Calculations on the reaction HfCl4 → HfCl3* + Cl* at a full inhibitor layer of butanoic acid (bound by nPrCOOH + OH* → C4H7O2* + H2O; 5.0 per nm²) on amorphous HfO$_{2}$ film surface with an areal OH density of 6.7/nm² (1.19 nm² surface unit cell, gas-phase pressure of 10 Pa) with transition-state theory on HSE06-D3(BJ)//r2SCAN+rVV10 (remark: not checked against measurements; from a constrained structure, not a true saddle; one patch of a glass that a learned potential made; the inhibitors move aside, over an unknown barrier; the top may be a constrained point on the way into the layer; the top of the way in, as none of the reaction's own was located; with estimated vibrations) yield an Arrhenius parameter E$_{a}$ for the rate constant from the adsorbed state at 250 °C of 1.16 eV, a log k (base 10, k in s⁻¹) for the surface reaction from the adsorbed state at 250 °C of 0.2 and a log10 of forward reaction events per site per second at 250 °C, disregarding the reverse reaction of -8.0.